Computed values

A surface O atom (bonded to 2 Hf, and to Zr of the adsorbate; 0.1 Å above the adsorbate-free surface's top heavy atom) beside intact adsorbed ZrCp(NMe2)3 on clean monoclinic HfO$_2$(-111) slab (surface coverage 0.76 nm⁻²) was studied in HSE06 ΔSCF on r2SCAN+rVV10 geometries (remark: its lab check passed, but had no case like this), where its E$_B$(O 1s) (adsorbate-free surface E$_{vac}$ = 0, calibrated to one experimental line) equals 534.73 eV and its oxygen 1s core-electron binding energy shift (ΔCEBE) from the same level in the substrate equals -0.75 eV. An ordered monolayer of the carboxylic acid C12H25NO2 (R-COOH → RCOO* + ½ H2, R = 11-aminoundecyl) on pristine Ag(111) (molecules packed at 4.63 per nm², 1 to a cell) was studied in rev-vdW-DF2 (remark: this kind of calculation missed its lab check; such tilts were far too large), where its chain tilt with respect to the substrate normal equals 38 degrees. Within RPBE//rev-vdW-DF2, the reaction Rh(C2H4)2(acac)* → Rh(C2H4)(acac)* + C2H4* on Rh(111) precovered with 5.1 C2H5 per nm² (1.57 nm² cell, acac: acetylacetonate) (remark: the barrier may be too high, as the path starts above the reactants' lowest state; no saddle, and the path may rise further; the reactant is unbound in this method, so this means little) is found to have a maximum energy along the proposed reaction path, relative to the adsorbed reactant of 2.62 eV. Within DFT (r2SCAN), P_Si–H near the interface of HfO$_2$/SiO$_2$ on Si$_{0.75}$Ge$_{0.25}$(001) biaxially strained to Si (7.3 Å into the Si$_{0.75}$Ge$_{0.25}$ from interface 1, its upper (001) face against SiO$_2$) (remark: one site in one model; one charge is only metastable; the passivant doesn't stay bonded at the defect; its depth differs with its charge; the same calculation in HSE06 missed its lab check) is found to have a (+2/0) charge transition level above the VBM of Si$_{0.75}$Ge$_{0.25}$ of -0.09 eV and a (+1/0) charge transition level above the VBM of Si$_{0.75}$Ge$_{0.25}$ of -0.21 eV. Within hybrid DFT (HSE06), the beryllium interstitial complexed with manganese on the gallium site in wurtzite gallium(III) nitride (P6$_3$mc) (charge +1, spin 5/2, about Cs symmetry, nucleus: Ga with 4 N at 1.88 to 2.03 Å and 1 Be at 2.27 Å, 3.6 Å from the atom with the most spin, mean of 2 alike) (remark: the isotropic part lacks core polarization) is found to have a smallest-magnitude principal value of the ⁶⁹Ga hyperfine tensor of 7.95 MHz, an intermediate-magnitude principal value of the ⁶⁹Ga hyperfine tensor of 8.36 MHz and a ⁶⁹Ga A-tensor eigenvalue of largest magnitude of 9.91 MHz. Within HSE06-D3(BJ)//r2SCAN+rVV10, the reaction Ni* + F* + HCOOH(g) → Ni(HCOO)* + HF(g) at a top Ni atom (originally bonded to 5 F) on NiF$_2$ (110) surface (surface unit cell of 1.20 nm²) (remark: not checked against measurements) is found to have a reaction energy of the ligand's uptake of -0.67 eV. Within HSE06 ΔSCF on r2SCAN geometries, C on Si's site next to Hf on Si's site in beta-Si3N4 (P63/m) (charge -2, atom: C with 2 N at 1.31 to 1.38 Å and 1 Si at 2.03 Å, part of the defect) (remark: such values missed their lab check) is found to have a C 1s BE shift referenced to the carbon-on-silicon defect with charge 0 of -4.60 eV. Within hybrid DFT (HSE06), nitrogen on the oxygen site complexed with aluminum on the silicon site in α-quartz silicon dioxide (P3$_2$21) (ground-state structure at each charge state q) (remark: the supercell may bias an open shell's anisotropy; depends on the cell's size; its two charges lie on unlike sites or axes; not checked against measurements) is found to have a CTL (+1/0) referenced to the valence band edge, cell volume changed hydrostatically by -1.5% of 1.445 eV, a CTL (+1/0) referenced to the valence band edge, cell volume changed hydrostatically by +1.5% of 1.279 eV, a (+1/0) charge transition level above the VBM at -2% biaxial strain in the (001) plane of 1.435 eV, a (+1/0) charge transition level above the VBM at +2% biaxial strain in the (001) plane of 1.255 eV, a CTL (+1/0) from the valence band edge at -1% strain, [100] uniaxial loading, most favourable orientation of 1.443 eV and a CTL (+1/0) from the valence band edge at +1% strain, [100] uniaxial loading, most favourable orientation of 1.400 eV.